First-principles data

[PBEsol on r2SCAN+rVV10 geometries] 6-cation-layer brookite TiO2(100) slab in vacuum, top and bottom surfaces each with 3 H2O added per 28 Å², Miller indices of the 9.2 × 5.4 × 5.1 Å cell (remark: not checked against measurements; these methods wrongly put other TiO2 phases below rutile): ΔE vs. bulk rutile (P42/mnm) + free H2O at 0 K = -238.0 meV per cation, excess energy of the underlying bulk polymorph over bulk rutile (P42/mnm) = -41.9 meV per cation